DFT results

At the LAK level, PtS (space group Fm-3m) shows a density of states N(E) averaged over approximately EF ± 0.4 eV of 0.457 states/eV per atom.

According to HISS, a neutral Mg vacancy in MgY2Cu2 (space group P4/mbm) (30-atom cell) has a density of states N(E) averaged over approximately EF ± 0.4 eV of 0.696 states/eV per atom.

According to r²SCAN, a Ta dopant on a Ca site in CaYS2 (space group R-3m) (1 in 7) has a density of states N(E) averaged over approximately EF ± 0.4 eV of 0.307 states/eV per atom.

According to AM05, a Si dopant on an As site in YPt5As (space group P4/mmm) (1 in 4) has a density of states N(E) averaged over approximately EF ± 0.4 eV of 0.237 states/eV per atom.

At the PBEsol level, TiRhPtAu (space group I-4m2) shows a density of states N(E) averaged over approximately EF ± 0.4 eV of 0.633 states/eV per atom.

At the HSE06 level, a Ni dopant on a Pd site (next to 2 Pd, 6 Ru and 4 Ta) in Ta2Ru3Pd3 (space group Pmmm) (1 in 12) shows a density of states N(E) averaged over approximately EF ± 0.4 eV of 0.461 states/eV per atom.

At the r²SCAN level, a neutral Hf-on-Pd antisite (site 2 of 3) in HfPd5In4 (space group P4/mmm) (40-atom cell) shows a density of states N(E) averaged over approximately EF ± 0.4 eV of 0.401 states/eV per atom.

At the PBEsol level, the neutral Ga vacancy (site 3 of 3) in Mg6InGa5 (space group C2/m) (24-atom cell) shows a density of states N(E) averaged over approximately EF ± 0.4 eV of 0.385 states/eV per atom.

According to r²SCAN, the neutral C interstitial in Pt6Zn8Al (space group R-3) (30-atom cell) has a density of states N(E) averaged over approximately EF ± 0.4 eV of 0.343 states/eV per atom.

At the r2SCAN+D3(BJ) level, W4Te7S (space group Pm) shows a density of states N(E) averaged over approximately EF ± 0.4 eV of 0.227 states/eV per atom and a ΔE_mix vs. Pmn21 WTe2 and Pmn21 WS2 of 37.58 meV/atom.

According to PBEsol, Cu2ZnGeTe2Se2 (space group Fmm2) has a density of states N(E) averaged over approximately EF ± 0.4 eV of 0.177 states/eV per atom and a ΔE_mix vs. I-42m Cu2ZnGeTe4 and I-42m Cu2ZnGeSe4 of 19.38 meV/atom.

At the r²SCAN level, Ti2W2CoPt3Si8 (space group C2/m) shows a density of states N(E) averaged over approximately EF ± 0.4 eV of 0.425 states/eV per atom.

At the r²SCAN level, a Zr dopant on a La site in LaYSbBi (space group R3m) (14.3% Zr) shows a density of states N(E) averaged over approximately EF ± 0.4 eV of 0.170 states/eV per atom.

According to r2SCAN+SOC, a Mo dopant on a Hf site in HfRhNiZn (space group I-4m2) (1 in 8) has a density of states N(E) averaged over approximately EF ± 0.4 eV of 0.413 states/eV per atom.

At the PBEsol level, a Sb dopant on an As site (site 1 of 2) in Hf2As (space group P31m) (1 in 9) shows a density of states N(E) averaged over approximately EF ± 0.4 eV of 0.691 states/eV per atom.

According to vdW-DF3-opt2, LaRu2In2B (space group P4/mmm) has a density of states N(E) averaged over approximately EF ± 0.4 eV of 0.456 states/eV per atom.

According to r²SCAN, a neutral Pd vacancy in PdAg5Sn2 (space group P3m1) (32-atom cell) has a density of states N(E) averaged over approximately EF ± 0.4 eV of 0.325 states/eV per atom.

According to HSE12, Be2Nb3 (space group P4/mbm) has a density of states N(E) averaged over approximately EF ± 0.4 eV of 0.691 states/eV per atom.

At the r2SCAN+SOC level, HfZr3GaSi (space group C2) shows a density of states N(E) averaged over approximately EF ± 0.4 eV of 0.746 states/eV per atom and a ΔE_mix vs. I422 Zr4GaSi and I422 Hf4GaSi of 2.709 meV/atom.

According to HSEsol, a Cd dopant on a Cu site in LaNi4Cu (space group F-43m) (1 in 4) has a density of states N(E) averaged over approximately EF ± 0.4 eV of 0.523 states/eV per atom.

According to mBEEF, a W dopant on a Mo site in Mo6GaSi (space group Pm-3) (1 in 24) has a density of states N(E) averaged over approximately EF ± 0.4 eV of 0.454 states/eV per atom.

At the HSE12s level, BaPt3 (space group C2/m) shows a density of states N(E) averaged over approximately EF ± 0.4 eV of 0.433 states/eV per atom.

At the HSE06 level, Ti2NiAs (space group P-1) shows a density of states N(E) averaged over approximately EF ± 0.4 eV of 0.507 states/eV per atom.

At the r²SCAN level, the neutral Nb vacancy (site 1 of 5) in TaNb12Sb3 (space group Pmmm) (32-atom cell) shows a density of states N(E) averaged over approximately EF ± 0.4 eV of 0.797 states/eV per atom.